Calculated properties

CaIn2GeO6 (R-3), R-3 order with 20% unlike pairs | r2SCAN-L (remark: doubtful: it includes the strain energy of another functional's geometry) | E − E(R-3 order, 40% unlike pairs) -5.841 meV per atom